Within r²SCAN+D4, Rb2TeS2 (Cmc21, no. 36) (remark: doubtful: it includes the strain energy of another functional's geometry) is found to have a heat of formation of -1.00 eV per atom. Within DFT (r2SCAN), SrZnSi (P63/mmc, no. 194) is found to have a lattice parameter along the a axis of 4.271 Å, a lattice parameter c of 9.050 Å, a mass density of 4.206 g/cm3 and a mean NN distance of 2.760 Å. Experiment gives it a = 4.3, c = 9.02 Å (Ni2In type, X-ray diffraction) and a density of 4.13 g/cm³ (Ni2In type, direct density measurement).